Calculated properties

compound  space group  case  functional  average distance between the defect B atom and 2 neighboring O atoms [angstrom]  net integrated spin magnetization [Bohr magnetons]
MgO  Fm-3m  B on Mg's site next to a vacancy of Mg, charge -1, Cs symmetry  DFT (r2SCAN)  1.387  0